Computed values

Q: What does HSE06 hybrid DFT give for Eu2MgZnAl6 (space group C222) (+1.5% biaxial strain in the (100) plane)?
A: The magnetic moment per atom is 1.41 μB/atom.

Task: estimate the GGA-PBEsol result for Ta2Au (space group C2/m) (on the lattice of V2Au).
Answer: density of states within about 0.2 eV of the Fermi energy 0.742 states/eV per atom